First-principles data

Task: estimate the r2SCAN+rVV10 result for CaICl (No. 62).
Answer: theoretical density 4.00 g/cm^3 and energy of cohesion 3.94 eV atom⁻¹

Q: What does DFT (r2SCAN) give for LuAsO4 (No. 88)?
A: The theoretical density is 7.76 g/cm^3, the E_compound − E_competing phases is 8 meV per atom and the energy of cohesion is 5.67 eV atom⁻¹.

Q: What does DFT-PBEsol give for Ca4IrN3 (No. 11)?
A: The theoretical density is 4.64 g/cm^3 and the Fermi-level density of states is 0.10 per eV per atom.

Task: estimate the DFT (r2SCAN) result for CsCuH2 (No. 15).
Answer: theoretical density 4.23 g/cm^3, E_compound − E_competing phases -41 meV per atom and energy of cohesion 2.52 eV atom⁻¹

Q: What does r2SCAN+rVV10 give for Ba2NbN3 (No. 15)?
A: The theoretical density is 5.71 g/cm^3, the E_compound − E_competing phases is -113 meV per atom and the energy of cohesion is 5.58 eV atom⁻¹.

Q: What does DFT (r2SCAN) give for V5P3 (P63/mcm)?
A: The theoretical density is 5.81 g/cm^3, the E_compound − E_competing phases is 63 meV per atom, the energy of cohesion is 5.04 eV atom⁻¹ and the Fermi-level density of states is 0.78 per eV per atom.

Q: What does DFT (r2SCAN) give for BaTl2Ga2 (No. 139)?
A: The theoretical density is 8.29 g/cm^3, the E_compound − E_competing phases is 36 meV per atom, the energy of cohesion is 2.76 eV atom⁻¹ and the Fermi-level density of states is 0.24 per eV per atom.

Task: estimate the r2SCAN+rVV10 result for Na2TiBr6 (No. 148).
Answer: theoretical density 3.75 g/cm^3 and energy of cohesion 3.31 eV atom⁻¹

Q: What does r2SCAN+D4 give for TeCl2 (No. 5)?
A: The theoretical density is 3.51 g/cm^3 and the E_compound − E_competing phases is 210 meV per atom.

As measured, CaSiO3 (phase not stated) has a density of 2.9 g/cm³.
Task: estimate the DFT (r2SCAN) result for pseudowollastonite (CaSiO3) (No. 15).
Answer: theoretical density 2.92 g/cm^3, E_compound − E_competing phases 17 meV per atom and energy of cohesion 6.31 eV atom⁻¹

Q: What does optB86b-vdW give for BiMg2GaTe2 (No. 194)?
A: The theoretical density is 4.97 g/cm^3 and the Fermi-level density of states is 0.37 per eV per atom.

Q: What does r2SCAN+rVV10 give for double perovskite NaBa2IO6?
A: The theoretical density is 6.05 g/cm^3, the E_compound − E_competing phases is -87 meV per atom and the energy of cohesion is 4.50 eV atom⁻¹.